DFT results

r2SCAN gives an ordered alloy formed by replacing 1 out of every 8 Si atoms with As in Si (Fd$\bar{3}$m, #227) (neutral Si7As cell of symmetry P-43m, in shear on (111) along [11-2], other stresses relaxed) a d(Si–Si) (most elongated Si–Si bond, shear strain γ = 0%) of 2.338 Å, a d(Si–Si) (most elongated Si–Si bond, shear strain γ = 1.4%) of 2.340 Å, a d(Si–Si) (most elongated Si–Si bond, shear strain γ = 3.5%) of 2.343 Å, a d(Si–Si) (most elongated Si–Si bond, shear strain γ = 7%) of 2.350 Å, a d(Si–Si) (most elongated Si–Si bond, shear strain γ = 10.5%) of 2.360 Å and a d(Si–Si) (most elongated Si–Si bond, shear strain γ = 14%) of 2.369 Å.